First-principles data

Ba5Te4Se in Immm by r²SCAN+rVV10 and r²SCAN → ν of the strongest IR band 100 cm-1, intensity of the strongest IR band 454 km/mol, IR intensity summed over all modes 1512 km/mol, highest polar longitudinal optical phonon frequency 150 cm-1
(NH4)2VOF4 in Pna21 by r²SCAN+U+rVV10 and HSE06 → ν of the strongest IR band 3282 cm-1, intensity of the strongest IR band 1012 km/mol, IR intensity summed over all modes 10644 km/mol, highest polar longitudinal optical phonon frequency 3460 cm-1
Ag2GaAlS4 in I-4 by r²SCAN → ν of the strongest IR band 433 cm-1, intensity of the strongest IR band 899 km/mol, IR intensity summed over all modes 2562 km/mol, highest polar longitudinal optical phonon frequency 464 cm-1
Li5NBr2 in Immm, orthorhombic by r²SCAN → ν of the strongest IR band 584 cm-1, intensity of the strongest IR band 692 km/mol, IR intensity summed over all modes 3061 km/mol, highest polar longitudinal optical phonon frequency 687 cm-1
zirconium ruthenium palladium antimonide (Zr2RuPdSb2) in I-42d, tetragonal by r²SCAN → ν of the strongest IR band 217 cm-1, intensity of the strongest IR band 891 km/mol, IR intensity summed over all modes 2328 km/mol, highest polar longitudinal optical phonon frequency 251 cm-1
Cu2ZnO4 in I41/amd by r²SCAN → ν of the strongest IR band 621 cm-1, intensity of the strongest IR band 2127 km/mol, IR intensity summed over all modes 2978 km/mol, highest polar longitudinal optical phonon frequency 707 cm-1
lithium iron nitride (Li3FeN2) in Ibam, orthorhombic by r²SCAN and HSE06 → ν of the strongest IR band 496 cm-1, intensity of the strongest IR band 1184 km/mol, IR intensity summed over all modes 3399 km/mol, highest polar longitudinal optical phonon frequency 714 cm-1
GeSe2 in Ibam, orthorhombic by r²SCAN+rVV10 and r²SCAN → ν of the strongest IR band 243 cm-1, intensity of the strongest IR band 397 km/mol, IR intensity summed over all modes 495 km/mol, highest polar longitudinal optical phonon frequency 315 cm-1
Cs2B12Br12 in R-3, rhombohedral by r²SCAN+rVV10 and r²SCAN → ν of the strongest IR band 986 cm-1, intensity of the strongest IR band 1202 km/mol, IR intensity summed over all modes 2180 km/mol, highest polar longitudinal optical phonon frequency 994 cm-1
LaSe2F in P-1, triclinic by r²SCAN → ν of the strongest IR band 317 cm-1, intensity of the strongest IR band 292 km/mol, IR intensity summed over all modes 1016 km/mol, highest polar longitudinal optical phonon frequency 357 cm-1
SmCuW2O8 in P-1 by r²SCAN → ν of the strongest IR band 589 cm-1, intensity of the strongest IR band 1392 km/mol, IR intensity summed over all modes 10188 km/mol, highest polar longitudinal optical phonon frequency 956 cm-1
CdLiBO3 in P-1, triclinic by r²SCAN → ν of the strongest IR band 1202 cm-1, intensity of the strongest IR band 1291 km/mol, IR intensity summed over all modes 3992 km/mol, highest polar longitudinal optical phonon frequency 1380 cm-1
Zr-Pd-Bi compound Zr3Pd4Bi4 in I-42m, tetragonal by r²SCAN → ν of the strongest IR band 184 cm-1, intensity of the strongest IR band 554 km/mol, IR intensity summed over all modes 1646 km/mol, highest polar longitudinal optical phonon frequency 202 cm-1
Ga2Te5 in C2/m by r²SCAN+rVV10 and r²SCAN → ν of the strongest IR band 64 cm-1, intensity of the strongest IR band 717 km/mol, IR intensity summed over all modes 1581 km/mol, highest polar longitudinal optical phonon frequency 244 cm-1
RhSbP in P21/c by r²SCAN → ν of the strongest IR band 304 cm-1, intensity of the strongest IR band 421 km/mol, IR intensity summed over all modes 1584 km/mol, highest polar longitudinal optical phonon frequency 405 cm-1
C2H10F10N2Np2 in C2/c, monoclinic by r²SCAN+rVV10 and HSE06 → ν of the strongest IR band 3261 cm-1, intensity of the strongest IR band 2124 km/mol, IR intensity summed over all modes 12656 km/mol, highest polar longitudinal optical phonon frequency 3312 cm-1